Calculations on the (001) facet of H1 I1 Li2 O1 in Pnma (6.5 Å film) with PBE+D4 (remark: doubtful: it includes the strain energy of another functional's geometry) yield a surface energy of 0.26 J/m².
Calculations on the (001) facet of As1 Na3 S4 in I-43m (17.5 Å film) with PET-MAD-S 1.6 (machine-learned potential) yield a surface energy of 0.31 J/m².
Calculations on the (001) facet of P1 Y1 in Fm-3m (16.8 Å film) with PET-OMat-S (machine-learned potential) yield a surface energy of 0.72 J/m².
Calculations on the (11-20) surface of Ga2AlP2As in P3m1 (7.8 Å film) with SevenNet-l3i5 (machine-learned potential) yield a surface energy of 0.71 J/m².
Calculations on the (100) facet of B2 Nb3 in P4/mbm (12.4 Å film) with MACE-MPA-0 (machine-learned potential) yield a surface energy of 2.65 J/m².
With GGA-PBE, we obtain for the (11-20) facet of C1 Mo1 N1 Ta1 in P-6m2 (7.2 Å film) (remark: doubtful: it includes the strain energy of another functional's geometry) a surface energy of 1.20 J/m².
With DFT-LDA, we obtain for the (010) facet of Al1 In2 P3 in Cc (18.2 Å film) (remark: doubtful: it includes the strain energy of another functional's geometry) a surface energy of 0.96 J/m².
With GGA-PBEsol, we obtain for the (11-20) facet of In1 Mg4 Sb1 in R-3m (7.1 Å film) a surface energy of 0.63 J/m².
With PET-OMat-S (machine-learned potential), we obtain for the (11-20) surface of AgCoNiAl3 in P3m1 (6.3 Å film) a surface energy of 1.23 J/m².
Calculations on the (10-10) facet of Al6 As5 P1 in P31m (6.0 Å film) with AM05 (remark: doubtful: it includes the strain energy of another functional's geometry) yield a surface energy of 0.72 J/m².
With PET-MAD-S 1.6 (machine-learned potential), we obtain for the (0001) facet of quartz (SiO2) in P3_221 (11.0 Å film) a surface energy of 2.53 J/m². When SiO2 (quartz, P3121) is measured, the mean surface energy is 0.78 J/m² (powder).
Calculations on the (001) facet of rutile-type WO2 (4.1 Å film) with GGA-PBE yield a surface energy of 1.73 J/m².